First-principles data

TlLiS (space group #156) (under +1.12% shear between [0001] and [1-100]) was studied in MS1, where its calculated Eg (direct) equals 2.324 eV.
AlInPSb (space group #160) was studied in HSE06, where its calculated Eg (direct) equals 0.184 eV.
Within QSGW, NaCsPH (space group #156) is found to have a calculated Eg (direct) of 3.088 eV.
CaInCl3 (space group Cmcm) was studied in HSE06, where its calculated Eg (direct) equals 4.427 eV.
Within WC, AlSc2Y2N5 (space group #166) (remark: doubtful: the gap is so narrow that the bands may be crossed or inverted) is found to have a calculated Eg (direct) of 1.111 eV.
Within r2SCAN, CdCs2S2 (space group #72) (+1.6% biaxial strain parallel to (010)) is found to have a calculated Eg (direct) of 2.727 eV.
Within r2SCAN, ordered AgI0.75Br0.25 (space group #121) is found to have a calculated Eg (direct) of 1.738 eV.
LiRb2Cs3Sb2 (space group #166) was studied in GW (G0W0 from PBEsol), where its calculated Eg (direct) equals 1.786 eV.
Within RS-DDH, SnAlKO4 (space group #82) is found to have a calculated Eg (direct) of 6.784 eV.
In3ScO6 (space group R-3) was studied in GW (G0W0 from HSE06), where its calculated Eg (direct) equals 4.149 eV.
WSnBaO6 (space group #149) was studied in HSE06, where its calculated Eg (direct) equals 4.026 eV and its direction-averaged hole mass mh (harmonic mean) equals 1.929 m0.
LuScCu2O4 (space group P-3m1) was studied in HISS+SOC, where its calculated Eg (direct) equals 4.503 eV.
TiSi2C3 (space group #119) (under uniaxial strain of +1.5% in the [001] direction, other dimensions fixed) was studied in PBEsol, where its calculated Eg (direct) equals 0.771 eV.
Within EV93, Ga3BP4 (space group #160) (external pressure of 20 GPa) is found to have a calculated Eg (direct) of 1.117 eV.
Y3LaSr3O9 (space group #146) was studied in HISS+SOC, where its calculated Eg (direct) equals 5.786 eV.
Within HSE06, Li2RbCs3P2 (space group #6) (under uniaxial strain of +3% in the [100] direction, other dimensions fixed) is found to have a calculated Eg (direct) of 1.517 eV.